Crystal  Symmetry  Functional  Result
orthorhombic Rh4Ge4As2S7  #36  GGA-PBEsol  computed smallest direct band-gap energy E_g,dir 1.09 eV
monoclinic ordered W0.5Mo0.5Te1.5Se0.5  #6  HSE  computed smallest direct band-gap energy E_g,dir 1.52 eV; density 7.67 g/cc